gaseous OsI2⁺, sextet, cation of: osmium diiodide
functional: ωB97X-D3(BJ)
Hirshfeld charge of the osmium atom: 0.57 e
net charge on each I atom from Hirshfeld population analysis: 0.22 e
Hirshfeld spin population ρ_spin(Os): 3.79
unpaired spin population on each iodine from Hirshfeld analysis: 0.60